Computed values

| compound | space group | system | method | E_form of a 5 nm particle from MLFF-relaxed slabs not re-relaxed in DFT [eV per atom] |
|---|---|---|---|---|
| NaBaBi | P-62m | face: (0 0 1) | r2SCAN, with faces that a learned potential relaxed and DFT didn't | -0.809 |
| Ba3Nb6Si4O26 | P-62m | - | r2SCAN, with faces that a learned potential relaxed and DFT didn't | -2.944 |
| BeCN2 | P-3c1 | - | r2SCAN, with faces that a learned potential relaxed and DFT didn't | -0.511 |
| Al2(TeO3)3 | P63/m | face: (0 0 1) | r2SCAN, with faces that a learned potential relaxed and DFT didn't | -1.803 |